Simulation summary

bilayer of GaSe-type Ga2SSe (Se-Ga-Ga-S from the bottom) on PtSe2 in AbC AbbA stacking, sites labeled bottom to top, uppercase for anions and lowercase for cations, strained to the same lattice parameter
functional: optB86b-vdW
remark: not checked against measurements; sensitive to the choice of valence shells
van der Waals gap (distance between facing atomic planes): 3.050 Å

antiparallel AbbA BaaB stacking of bilayer GaSe-prototype AlS, stacking order: bottom → top, anions: uppercase
functional: rev-vdW-DF2
remark: not checked against measurements
van der Waals gap (distance between facing atomic planes): 3.192 Å
interlayer shear mode (SM) frequency for rigid layers: 19.7 cm^-1
out-of-plane rigid-layer mode frequency: 41.5 cm^-1

AbC AbC-stacked SnSSe/HfSe₂ heterobilayer with SnSSe on top, ordered Se-Sn-S from the bottom, sites labeled bottom to top, uppercase for anions and lowercase for cations, strained to the same lattice parameter
functional: optB86b-vdW
remark: not checked against measurements; sensitive to the choice of valence shells
van der Waals gap (distance between facing atomic planes): 3.040 Å

bilayer of MoSiGeN4 (N-Ge-N-Mo-N-Si-N from the bottom) on WSi2N4 in AbBcBbA BcCaCcB stacking, sites labeled bottom to top, uppercase for anions and lowercase for cations, strained to the same lattice parameter
functional: r²SCAN+rVV10
remark: not checked against measurements
van der Waals gap (distance between facing atomic planes): 2.908 Å
dipole potential step (upper vacuum relative to lower vacuum): 704.3 mV
interlayer shear mode (SM) frequency for rigid layers: 17.6 cm^-1
out-of-plane rigid-layer mode frequency: 30.1 cm^-1
net electron gain of the top layer from the bottom layer: -2.45 ×10¹² cm⁻²

bilayer with SnSe₂ below and SnSSe above, AbC AcB stacking, SnSSe layered S-Sn-Se from the bottom, sites labeled bottom to top, uppercase for anions and lowercase for cations, strained to the same lattice parameter
functional: LDA
remark: not checked against measurements
van der Waals gap (distance between facing atomic planes): 2.750 Å
dipole potential step (upper vacuum relative to lower vacuum): 207.7 mV
interlayer shear mode (SM) frequency for rigid layers: 19.9 cm^-1
out-of-plane rigid-layer mode frequency: 31.6 cm^-1

a bilayer of H-WSeTe (Se-W-Te from the bottom) in AbA BaB stacking, sites lettered from the bottom, anions in capitals
functional: r²SCAN+rVV10
van der Waals gap (distance between facing atomic planes): 3.396 Å
interlayer shear mode (SM) frequency for rigid layers: 14.6 cm^-1
out-of-plane rigid-layer mode frequency: 24.3 cm^-1

monolayer MgCl₂ on monolayer PtS₂ in antiparallel AbC AcB stacking, sites labeled bottom to top, uppercase for anions and lowercase for cations, strained to the same lattice parameter
functional: rev-vdW-DF2
remark: not checked against measurements
van der Waals gap (distance between facing atomic planes): 3.052 Å
dipole potential step (upper vacuum relative to lower vacuum): 216.0 mV
interlayer shear mode (SM) frequency for rigid layers: 19.5 cm^-1
out-of-plane rigid-layer mode frequency: 35.6 cm^-1

AbC AcB-stacked antiparallel bilayer CaI₂, stacking order: bottom → top, anions: uppercase
functional: rev-vdW-DF2
remark: not checked against measurements; sensitive to the choice of valence shells
van der Waals gap (distance between facing atomic planes): 3.433 Å

bilayer of PtSSe (Se-Pt-S from the bottom) on PtSSe (S-Pt-Se from the bottom) in AbC AcB stacking, stacking order: bottom → top, anions: uppercase
functional: LDA
remark: not checked against measurements
van der Waals gap (distance between facing atomic planes): 2.772 Å
dipole potential step (upper vacuum relative to lower vacuum): 111.1 mV
interlayer shear mode (SM) frequency for rigid layers: 20.8 cm^-1
out-of-plane rigid-layer mode frequency: 30.0 cm^-1
average electrostatic potential at the top-layer atoms relative to the bottom-layer atoms: 99.3 mV

bilayer with ZrS₂ below and HfSSe above, AbC AcB stacking, HfSSe layered S-Hf-Se from the bottom, sites labeled bottom to top, uppercase for anions and lowercase for cations, strained to the same lattice parameter
functional: r²SCAN+rVV10
remark: not checked against measurements
van der Waals gap (distance between facing atomic planes): 3.076 Å
dipole potential step (upper vacuum relative to lower vacuum): -7.5 mV
interlayer shear mode (SM) frequency for rigid layers: 14.7 cm^-1
out-of-plane rigid-layer mode frequency: 33.7 cm^-1
net electron gain of the top layer from the bottom layer: -1.18 ×10¹² cm⁻²

antiparallel AbbA BaaB stacking of bilayer GaSe-prototype AlTe, stacking order: bottom → top, anions: uppercase
functional: optB86b-vdW
remark: not checked against measurements; sensitive to the choice of valence shells
van der Waals gap (distance between facing atomic planes): 3.510 Å

bilayer of GaSe-type Ga2SSe (S-Ga-Ga-Se from the bottom) on SnS2 in AbC AccA stacking, sites labeled bottom to top, uppercase for anions and lowercase for cations, strained to the same lattice parameter
functional: rev-vdW-DF2
remark: not checked against measurements; sensitive to the choice of valence shells
van der Waals gap (distance between facing atomic planes): 3.050 Å

bilayer of GaSe-type GaInS2 (S-In-Ga-S from the bottom) on PtSe2 in AbC AbbA stacking, sites labeled bottom to top, uppercase for anions and lowercase for cations, strained to the same lattice parameter
functional: optB86b-vdW
remark: not checked against measurements; sensitive to the choice of valence shells
van der Waals gap (distance between facing atomic planes): 2.913 Å

a bilayer of α-In2Se3-type In2S3 (fourfold side up) on α-In2Se3-type In2S3 (fourfold side down) in AbBcA BaCcB stacking, under a vertical pressure of 8 GPa, sites lettered from the bottom, anions in capitals
functional: LDA
remark: not checked against measurements; a layer's own planes slip at some shifts, so it may keep its form only by symmetry
van der Waals gap (distance between facing atomic planes): 2.203 Å
dipole potential step (upper vacuum relative to lower vacuum): 45.1 mV
interlayer shear mode (SM) frequency for rigid layers: 34.2 cm^-1
out-of-plane rigid-layer mode frequency: 57.4 cm^-1
average electrostatic potential at the top-layer atoms relative to the bottom-layer atoms: 42.9 mV

AbbA BaaB bilayer of GaSe-type Ga₂SSe with an Se/Se interface, atomic planes S-Ga-Ga-Se-Se-Ga-Ga-S from the bottom, stacking order: bottom → top, anions: uppercase
functional: rev-vdW-DF2
remark: not checked against measurements; sensitive to the choice of valence shells
van der Waals gap (distance between facing atomic planes): 3.264 Å

a bilayer of ZrSSe (S-Zr-Se from the bottom) on PtSe2 in AbC AbC stacking, sites lettered from the bottom, anions in capitals, strained to a common lattice
functional: LDA
remark: not checked against measurements
van der Waals gap (distance between facing atomic planes): 2.709 Å
dipole potential step (upper vacuum relative to lower vacuum): -24.5 mV
interlayer shear mode (SM) frequency for rigid layers: 21.3 cm^-1
out-of-plane rigid-layer mode frequency: 35.3 cm^-1

bilayer of CdI₂-type ZnBr₂ on PtSe₂ in parallel AbC AbC stacking (sites lettered from the bottom), sites labeled bottom to top, uppercase for anions and lowercase for cations, strained to the same lattice parameter
functional: r²SCAN+rVV10
remark: not checked against measurements
van der Waals gap (distance between facing atomic planes): 3.229 Å
dipole potential step (upper vacuum relative to lower vacuum): 211.8 mV
interlayer shear mode (SM) frequency for rigid layers: 13.4 cm^-1
out-of-plane rigid-layer mode frequency: 25.0 cm^-1
net electron gain of the top layer from the bottom layer: -5.52 ×10¹² cm⁻²

a parallel bilayer of GaS in AbbA BccB stacking, at -4% biaxial strain, sites lettered from the bottom, anions in capitals
functional: rev-vdW-DF2
remark: not checked against measurements
van der Waals gap (distance between facing atomic planes): 3.174 Å
dipole potential step (upper vacuum relative to lower vacuum): -17.9 mV
interlayer shear mode (SM) frequency for rigid layers: 14.8 cm^-1
out-of-plane rigid-layer mode frequency: 29.6 cm^-1
average electrostatic potential at the top-layer atoms relative to the bottom-layer atoms: -17.5 mV

a bilayer of boron phosphide on MoSSe (S-Mo-Se from the bottom) in AbA Bc stacking, sites lettered from the bottom, anions in capitals, strained to a common lattice
functional: optB86b-vdW
remark: not checked against measurements; sensitive to the choice of valence shells
van der Waals gap (distance between facing atomic planes): 3.349 Å

1L MgCl₂ on 1L HfS₂ with parallel alignment and AbC-AbC stacking order, sites labeled bottom to top, uppercase for anions and lowercase for cations, strained to the same lattice parameter
functional: r²SCAN+rVV10
remark: not checked against measurements
van der Waals gap (distance between facing atomic planes): 3.099 Å
dipole potential step (upper vacuum relative to lower vacuum): 89.6 mV
interlayer shear mode (SM) frequency for rigid layers: 18.7 cm^-1
out-of-plane rigid-layer mode frequency: 37.8 cm^-1
net electron gain of the top layer from the bottom layer: -2.15 ×10¹² cm⁻²

a parallel bilayer of GaSe-type AlS on HfS2 in AbC AbbA stacking, sites lettered from the bottom, anions in capitals, strained to a common lattice
functional: rev-vdW-DF2
remark: not checked against measurements
van der Waals gap (distance between facing atomic planes): 3.026 Å
dipole potential step (upper vacuum relative to lower vacuum): 85.5 mV
interlayer shear mode (SM) frequency for rigid layers: 20.0 cm^-1
out-of-plane rigid-layer mode frequency: 37.8 cm^-1

α-In₂Se₃-type Al₂Te₃ bilayer with AcBbA BcCaB stacking and the fourfold-coordinated cations of both layers next to the interface, stacking order: bottom → top, anions: uppercase
functional: optB86b-vdW
remark: not checked against measurements; sensitive to the choice of valence shells
van der Waals gap (distance between facing atomic planes): 3.480 Å